First-principles data

TbHSe (P-6m2) was studied in HSE06 (remark: 4f levels left out), where its computed smallest direct band-gap energy E_g,dir equals 2.72 eV and its computed band gap in the presence of spin-orbit coupling equals 2.24 eV. Within HSE06, ZnGeO₃ ilmenite is found to have a computed smallest direct band-gap energy E_g,dir of 4.64 eV, a computed band gap in the presence of spin-orbit coupling of 4.45 eV, a mass per unit volume of 6.25 g/cc and a formation energy with respect to competing phases of 37 meV per atom. Within r2SCAN+U, orthorhombic Mo₁₁Ta₁₂CuO₄₈ (Fmmm) is found to have a mass per unit volume of 7.85 g/cc and a formation energy with respect to competing phases of 41 meV per atom. monoclinic V₃P₂O₈ (P2₁/c) was studied in HSE06, where its volume per atom equals 12 Å3/atom. monoclinic Al₄Fe₃ (C2/m) was studied in r2SCAN (remark: the magnetic order is undecided), where its highest magnetic moment on any atom equals 2.41 μ_B, its spontaneous magnetization equals 0.00 T, its modulus of the electron spin polarization P(E_F) equals 0.00 % and its lowest energy among non-FM spin configurations, referenced to FM equals -3 meV per magnetic atom. Within a search for surface states (r2SCAN), rhombohedral CdMg₆O₇ (R3̄m) is found to have a computed energy range of the band gap covered by surface states of 0.41 eV, a computed extent of occupied surface states into the band gap of 0.04 eV and a computed extent of unoccupied surface states into the band gap of 0.37 eV. The (211) surface of Ca3B2N4 (Pm-3m) was studied in r2SCAN+rVV10, where its VBM depth below vacuum equals 3.4 eV. tetragonal Ir₅ScCsGe₂ (P4/mmm) was studied in r2SCAN, where its mass per unit volume equals 11.64 g/cc, its energy of cohesion equals 5.67 eV per atom and its D(E_F) equals 1.004 per eV per atom. Within HSE06, cubic AgCsGeF₆ (F4̄3m) is found to have a computed band gap of 5.0 eV. Within r2SCAN, orthorhombic Pa₃Y₃Ge₂Si₉ (Pmma) is found to have a formation energy of -0.6 eV per atom. orthorhombic PbBa₃O (Imma) was studied in r2SCAN, where its magnetic moment per atom equals 0.0 μ_B/atom. Within r2SCAN, tetragonal RhEuAsF (0 0 1) (P4/nmm) is found to have a r2SCAN E_ads(H₂, molecular) of -0.12 eV. The dilute limit of Cu doping in tetragonal CaB₂C₂ (P4/mbm) was studied in r2SCAN, where its copper heat of solution equals 2.39 eV, its Cu solution enthalpy at saturation equals 2.52 eV, its volume change per Cu solute atom equals 2.6 Å^3 and its change in heat of solution ΔH_sol on going from the elemental reference to saturation equals 0.13 eV. Within r2SCAN+rVV10, PbSnTe2 (P4/m) is found to have a magnetic moment per atom of 0.0 μ_B/atom. ilmenite-type MgGeO3 (R-3) was studied in r2SCAN, where its self-trapping energy E_ST of a hole equals 0.81 eV and its hole polaron level above the VBM equals 2.14 eV. tetragonal TcSc₂Si₂ (P4/mbm) was studied in r2SCAN, where its magnetic moment per atom equals 0.0 μ_B/atom. Within r2SCAN, monoclinic Bi₂Ba₂O₅ (P2₁/c) is found to have a magnetic moment per atom of 0.0 μ_B/atom. Within r2SCAN, tetragonal IrNi₈ (I4/mmm) is found to have a magnetic moment per atom of 0.8 μ_B/atom. tetragonal SnPt₄Pd₄ (I4/mmm) was studied in r2SCAN, where its volume per atom equals 16 Å3/atom. Within r2SCAN+rVV10, hexagonal ordered AlSe₀.₂₅S₀.₇₅ (P6₃/mmc) is found to have a mass per unit volume of 2.59 g/cc, a formation energy with respect to competing phases of 36 meV per atom and an energy of cohesion of 4.32 eV per atom. Within BEEF-vdW, on RPBE's structures, rhombohedral Ti₁₂Pd₉Se₈S₁₆ (0001) (R3̄m) (slab: large) is found to have an O adsorption energy (BEEF-vdW) of 0.93 eV, an E_ads of OOH (BEEF-vdW) of 3.73 eV and an oxygen adsorption energy minus OOH adsorption energy calculated with the BEEF-vdW functional of -2.80 eV. orthorhombic SnHfS₃ (Pnma) was studied in r2SCAN+rVV10, where its shear elastic modulus equals 21 GPa and its Young's modulus (Y) equals 53 GPa. Within r2SCAN, orthorhombic MoZrN₂ (Pnma) is found to have an incompressibility of 300 GPa. Within r2SCAN, tetragonal PdSrBN (P4/nmm) is found to have a magnetic moment per atom of 0.0 μ_B/atom. Within r2SCAN, the (100) surface of Zr2CO (Fd-3m) is found to have a γ_surf of 1.7 J/m^2. orthorhombic AlFe₂GeSi (Pmma) was studied in r2SCAN, where its volume per atom equals 13 Å3/atom. Within r2SCAN, triclinic Pd₇CdBrF₁₅ (1 1 0) (P1) (remark: may be polar) is found to have a γ_surf of 0.6 J/m^2. K2SiAs2 (Ibam) was studied in r2SCAN+rVV10, where its volume per atom equals 29 Å3/atom. Within r2SCAN, orthorhombic Sn₈Ti₃HfO₁₆ (C222) is found to have a formation energy of -2.2 eV per atom. tetragonal VCo₄N₅ (I4̄) was studied in r2SCAN, where its formation energy equals -0.2 eV per atom. Within r2SCAN+rVV10, orthorhombic CuKSe (Pnma) is found to have a formation energy of -0.8 eV per atom. Within r2SCAN+U, pyrochlore Lu2V2O7 (Fd-3m) is found to have a volume per atom of 11 Å3/atom.